Calculated properties

Ca3Cu2O5 (Immm) | rev-vdW-DF2 | density: 4.47 g/cm³ | energy above competing phases: 16 meV/atom
Ni2Al (P-3m1) | DFT-r2SCAN | density: 7.05 g/cm³ | energy above competing phases: 149 meV/atom | cohesive energy: 4.66 eV/atom | states at Fermi level: 0.54 per eV per atom
Na3SeF (Pm-3m) | DFT-HSE06 | computed least direct gap: 3.53 eV
RbWB3O8 (P1) | at 0 K, r²SCAN | largest clamped Pockels coefficient r: 24.09 pm/V | largest clamped n³r: 107.3 pm/V | clamped n³r over the permittivity along the field in the best direction: 13.62 pm/V